r²SCAN run on orthorhombic TlNbB2O6 (Pna2_1, No. 33) finished: calculated E_g^dir = 4.04 eV, calculated fundamental gap including spin–orbit effects = 3.80 eV
HSE06 run on triclinic C6H16B10 (P-1, No. 2) finished: calculated E_g^dir = 5.39 eV, calculated fundamental gap including spin–orbit effects = 5.37 eV
HSE06 run on CsCrTeO6 (P312) finished: calculated E_g^dir = 2.73 eV, calculated fundamental gap including spin–orbit effects = 2.66 eV
HSE06 run on orthorhombic Rb8As2Se (Immm, No. 71) finished: calculated E_g^dir = 1.00 eV, calculated fundamental gap including spin–orbit effects = 0.81 eV